Calculated properties

Compound  Case  Theory  Remark  ⁶⁹Ga isotropic HFC constant [MHz]  Principal ⁶⁹Ga hyperfine coupling constant of smallest magnitude [MHz]  ⁶⁹Ga hyperfine coupling A<sub>yy</sub> (intermediate-magnitude principal value) [MHz]  Largest-magnitude ⁶⁹Ga A-tensor principal component [MHz]
Ga<sub>2</sub>O<sub>3</sub> (amorphous)  Ga atom (neighbours O at 1.80, 1.81, 1.85 and 1.85 Å; nearest metal Ga at 3.02 Å; 4.53 Å from the defect) at an O vacancy (charge +1; the missing O was bonded to 3 Ga; nearest metals Ga at 1.7 Å, Ga at 1.9 Å, Ga at 2.4 Å, Ga at 3.3 Å and Ga at 3.6 Å)  DFT (r2SCAN)  not checked against measurements; a learned potential made the glass; this method's Ga and In couplings were 30 to 70% too small in two measured radicals; the isotropic part lacks core polarization; this form is never the stable one in HSE06  77.5  74.2  74.5  83.9
amorphous InGaZnO<sub>4</sub> quenched at 3 K/ps  Ga atom (neighbours O at 1.82, 1.84 and 1.88 Å; nearest metal Ga at 2.58 Å; 1.98 Å from the defect) with the most spin in its sphere at an O vacancy (charge +1; the missing O was bonded to 3 Ga; nearest metals Ga at 1.8 Å, Ga at 2.0 Å, Ga at 2.4 Å, Ga at 2.8 Å and Zn at 3.4 Å)  HSE06 on r2SCAN geometries  not checked against measurements; a learned potential made the glass; this method's Ga and In couplings were 30 to 70% too small in two measured radicals; the isotropic part lacks core polarization; this form is never the stable one in HSE06  1537  1453  1457  1702
amorphous oxide of Ga and Zn in the atomic ratio 5:1  Ga atom (neighbours O at 1.86, 1.91, 1.93, 1.99 and 2.18 Å; nearest metal Ga at 3.01 Å; 4.44 Å from the defect) at an O vacancy (charge +1; the missing O was bonded to 3 Ga; nearest metals Ga at 1.7 Å, Ga at 1.9 Å, Ga at 2.1 Å, Ga at 2.8 Å and Zn at 3.1 Å)  DFT (r2SCAN)  not checked against measurements; a learned potential made the glass; this method's Ga and In couplings were 30 to 70% too small in two measured radicals; the isotropic part lacks core polarization; this form is never the stable one in HSE06  83.6  81.3  81.6  88.0